{"formula": "tetragonal FePt2Ga", "sg": "I4/mmm, #139", "xc": "SOGGA", "electronic density of states near the Fermi level (within about 0.4 eV) [states/eV per atom]": 0.802, "electron spin polarization in an energy window around EF [%]": -68.29, "maximum local spin moment [μ_B]": 2.926}
{"formula": "monoclinic ordered NbTe0.5Se0.5S", "sg": "Pm, #6", "xc": "r2SCAN+D3(BJ)", "electronic density of states near the Fermi level (within about 0.4 eV) [states/eV per atom]": 0.708}